Calculated properties

- Al at the Σ9 (221)[1-10] symmetric tilt grain boundary in fcc Ir, substituting for Ir, 1.13 solute atoms per nm²: r2SCAN meta-GGA minimum Al–Ir separation 2.62 Å, Q_Bader of solute Al 2.32 e, normal expansion relative to the clean grain boundary -0.01 Å